Computed values

Q: What does DFT (r2SCAN) give for an ordered alloy with indium at a site fraction x = 1/16 on the tungsten sublattice of W (Im-3m, no. 229) (charge-neutral W15In cell with Pm-3m symmetry, uniaxial tensile loading along [100], all other stress components relaxed to zero)?
A: The bond length d of the most stretched W–W pair at a tensile strain of 20% is 3.955 Å.